With r²SCAN+rVV10, we obtain for Sr replacing La in 2H-LaBr2 (1-in-8 replacement) (remark: doubtful) a density of states N(E) averaged over approximately E_F ± 0.4 eV of 0.807 states/eV per atom.